DFT results

Formula & Symmetry & Theory & Remark & E_f [eV/atom] & expt. \\
\hline
tetragonal Rh6NbHf & P4/mmm, No. 123 & rev-vdW-DF2 & doubtful: it includes the strain energy of another functional's geometry & -0.62 & - \\
monoclinic ReW2TaP4 & C2, No. 5 & WC & doubtful: it includes the strain energy of another functional's geometry & -0.55 & - \\
vacancy-ordered double perovskite cesium zirconium bromide & Fm-3m, No. 225 & LDA & doubtful: it includes the strain energy of another functional's geometry & -1.97 & formation enthalpy -1665 kJ/mol (298 K) \\
monoclinic AgCuN2C2O2 & C2/m, No. 12 & r2SCAN+rVV10 & doubtful: it includes the strain energy of another functional's geometry & 0.32 & - \\
cubic Hg4Cd3ZnMg4 & P-43m, No. 215 & PET-OMAD-S (machine-learned potential) & - & -0.03 & - \\
KLiZnTe2 & I-4m2 & HSE06 & - & -0.99 & - \\
cubic silver astatide & F-43m, No. 216 & LAK & - & -0.53 & - \\
cubic Sn2C & Fm-3m, No. 225 & MS2 & - & 1.37 & - \\
trigonal ZnRbSbI6 & P312, No. 149 & MACE-MPA-0 (machine-learned potential) & - & -0.81 & - \\
ZrMo2Se8 & C2/m & HSE06+D3(BJ) & - & -0.36 & - \\
tetragonal AlNaS2 & I-4m2, No. 119 & PBEsol & - & -1.16 & - \\
rhombohedral Mg2Mn3STe4 & R3m, No. 160 & HSE06 & not the ground state & -0.90 & - \\
triclinic Sc2YLa5O12 & P1, No. 1 & MACE-MPA-0 (machine-learned potential) & - & -3.64 & - \\
SnPb4SeTe4 & C2/m & r2SCAN & - & -0.49 & - \\
Hf4InC2Se & P-6m2 & r2SCAN & - & -1.09 & - \\
cubic AlZrSr2O6 & Fm-3m, No. 225 & r2SCAN & - & -3.21 & - \\